DFT results

## Mg₂Pt₁₀As₃P [C2, monoclinic]
GGA-PBEsol results
volumetric mass density: 14.50 g cm⁻³
average nearest-neighbor distance: 2.414 Å
unit-cell parameter a: 8.274 Å
b-axis length: 10.08 Å
lattice constant c: 6.796 Å
lattice parameter β (conventional cell): 114.3 deg

## CdSiCl₆ [R3̄, rhombohedral]
HSE06 results
volumetric mass density: 3.235 g cm⁻³
average nearest-neighbor distance: 2.272 Å
unit-cell parameter a: 6.148 Å
lattice constant c: 16.61 Å
⟨dNN⟩ (Si site, 6-fold coordination): 2.214 Å

## filled β-cristobalite-type CsTaN2 [Fd-3m]
HSE06 results
volumetric mass density: 6.479 g cm⁻³
average nearest-neighbor distance: 2.363 Å
unit-cell parameter a: 8.883 Å
⟨dNN⟩ (Ta site, 4-fold coordination): 1.923 Å
experimental value: a = 8.743 Å

## VPtSSe3 [P3m1]
r²SCAN+D3(BJ) results
volumetric mass density: 7.085 g cm⁻³
average nearest-neighbor distance: 2.468 Å
unit-cell parameter a: 3.589 Å
lattice constant c: 10.82 Å
⟨dNN⟩ (V site, 6-fold coordination): 2.478 Å

## Nb₄W₂Si₃Ge [Imma, orthorhombic]
r²SCAN results
volumetric mass density: 9.604 g cm⁻³
average nearest-neighbor distance: 2.521 Å
unit-cell parameter a: 7.090 Å
b-axis length: 9.357 Å
lattice constant c: 9.342 Å

## La₃RhTe₂ [I4/mmm, tetragonal]
r²SCAN results
volumetric mass density: 6.626 g cm⁻³
average nearest-neighbor distance: 2.954 Å
unit-cell parameter a: 4.550 Å
lattice constant c: 18.76 Å
⟨dNN⟩ (Te site, 6-fold coordination): 3.304 Å

## Sc₂Rh₄GaAl [P4/mmm, tetragonal]
r²SCAN results
volumetric mass density: 8.403 g cm⁻³
average nearest-neighbor distance: 2.674 Å
unit-cell parameter a: 4.372 Å
lattice constant c: 6.186 Å
⟨dNN⟩ (Ga site, 14-fold coordination): 2.859 Å

## C5Cl2BrI2N [P21/c]
rVV10 results
volumetric mass density: 3.342 g cm⁻³
average nearest-neighbor distance: 1.621 Å
unit-cell parameter a: 7.807 Å
b-axis length: 13.43 Å
lattice constant c: 9.629 Å
lattice parameter β (conventional cell): 109.6 deg

## ErZnSn [P6₃/mmc, hexagonal]
GGA-PBEsol results
volumetric mass density: 8.912 g cm⁻³
average nearest-neighbor distance: 2.846 Å
unit-cell parameter a: 4.621 Å
lattice constant c: 7.081 Å
⟨dNN⟩ (Er site, 14-fold coordination): 3.250 Å

## Cu₃HgZn [C2/c, monoclinic]
r²SCAN results
volumetric mass density: 11.00 g cm⁻³
average nearest-neighbor distance: 2.606 Å
unit-cell parameter a: 4.513 Å
b-axis length: 13.90 Å
lattice constant c: 4.520 Å
lattice parameter β (conventional cell): 103.6 deg

## PbZn₅S₅Se [P3m1, trigonal]
GGA-PBEsol results
volumetric mass density: 4.935 g cm⁻³
average nearest-neighbor distance: 2.375 Å
unit-cell parameter a: 3.860 Å
lattice constant c: 20.17 Å
⟨dNN⟩ (Pb site, 4-fold coordination): 2.796 Å

## Ag₃NpO₄ [Fmmm, orthorhombic]
GGA-PBEsol results
volumetric mass density: 9.132 g cm⁻³
average nearest-neighbor distance: 2.198 Å
unit-cell parameter a: 6.503 Å
b-axis length: 10.74 Å
lattice constant c: 13.02 Å
mean radius of the first coordination shell around the silver site: 2.477 Å